Simulation summary

crystal & case & functional & remark & result \\
\hline
NH$_{3}$ on NH-precovered Rh(211) (9.4 NH/nm²) & 1.07 nm² cell & rev-vdW-DF2 & - & net Bader charge on the adsorbate 0.02 e; work function change on adsorption -0.27 eV; highest harmonic wavenumber of the adsorbate 3470 cm-1 \\
NH$_{2}$NH* on dmpd-precovered Ru(10$\bar{1}$5) (1.2 dmpd/nm²) & 1.69 nm² cell, dmpd: 2,4-dimethylpentadienyl & rev-vdW-DF2 & - & net Bader charge on the adsorbate -0.33 e; work function change on adsorption -0.29 eV; highest harmonic wavenumber of the adsorbate 3338 cm-1 \\
SiH$_{3}$Cl(ads) on CoSi$_{2}$(111) (Si-term., 1.8 PF$_{3}$/nm² preadsorbed) & 1.12 nm² cell & rev-vdW-DF2 & - & net Bader charge on the adsorbate -0.01 e; work function change on adsorption -0.16 eV; highest harmonic wavenumber of the adsorbate 2194 cm-1 \\
Cu(dmap)2 adsorbed on Al-terminated θ-CuAl2(001) precovered with 10.9 O per nm² & 1.83 nm² cell, dmap: 1-dimethylamino-2-propoxide & rev-vdW-DF2 & the surface itself rearranges; the layer rearranges into a higher form than its reference, and a lower one may exist; an adsorbed state may be short-lived; it may split as it lands; the layer has a lower arrangement that the search missed & net Bader charge on the adsorbate -0.84 e; work function change on adsorption -0.91 eV; highest harmonic wavenumber of the adsorbate 3068 cm-1 \\
N$_{2}$H$_{4}$ adsorbed on an Ir(111) slab already carrying 2.5 Me-amd per nm² & 1.61 nm² cell, Me-amd: N,N'-dimethylacetamidinate & rev-vdW-DF2 & - & net Bader charge on the adsorbate 0.17 e; work function change on adsorption -0.07 eV; highest harmonic wavenumber of the adsorbate 3317 cm-1 \\
Ni(CH$_{2}$CHCH$_{2}$)$_{2}$ adsorbed on the mixed nickel/silicon-terminated (111) face of NiSi already covered with 2.6 hydrogen atoms per square nanometer & 1.16 nm² cell & rev-vdW-DF2 & the layer rearranges into a higher form than its reference, and a lower one may exist & net Bader charge on the adsorbate -1.34 e; work function change on adsorption -0.74 eV; highest harmonic wavenumber of the adsorbate 3125 cm-1 \\
Hf(NH2)Br4 adsorbed on Hf/N-terminated HfN(100) & - & rev-vdW-DF2 & - & net Bader charge on the adsorbate -1.09 e; work function change on adsorption (one adsorbate per 1.03 nm²) 1.74 eV; highest harmonic wavenumber of the adsorbate 3411 cm-1 \\
SiH4 adsorbed on Si-terminated Mo3Si(110) precovered with 8.9 Cl per nm² & 1.35 nm² cell & rev-vdW-DF2 & - & net Bader charge on the adsorbate 0.01 e; work function change on adsorption -0.05 eV; highest harmonic wavenumber of the adsorbate 2181 cm-1 \\